Computed values

NaUBr5 (C2/c) by r2SCAN+U -> volume 36.6 Å³/atom
BaGaN (Pmma) by r2SCAN+rVV10 -> sunlight absorbed by an opaque piece 72 %, daylight through a 10 nm film 56 %, width of hyperbolic range 0.00 eV, mean interband ε2 from 800 to 2500 nm 8.9
CsCoUS3 (Cmcm) by r2SCAN+rVV10 -> field gradient Vzz (Cs) 7.93 ×10²¹ V/m², field gradient's asymmetry (Cs) 0.57, quadrupole coupling size (Cs) 0.658 MHz, highest NQR line (Cs) 0.136 MHz, field gradient Vzz (Co) 4.60 ×10²¹ V/m², field gradient's asymmetry (Co) 0.43
Sr3Th2HfP6 (C2/m) by r2SCAN+rVV10 -> mean electron effective mass 0.26 m_e